Within r2SCAN+rVV10, a top Sn atom (originally bonded to 6 F) carrying 2 tfac (the surface has 2 F fewer; tfac = trifluoroacetylacetonate) on SnF4(001) (1.65 nm² cell) is found to have a net Bader charge on the Sn atom of 2.74 e, a total Bader charge on the ligands of -1.14 e, an outward movement of the Sn atom of 1.22 Å, a length of the shortest bond between Sn and a surface atom of 2.19 Å and a number of bonds still linking the Sn atom to the surface of 4.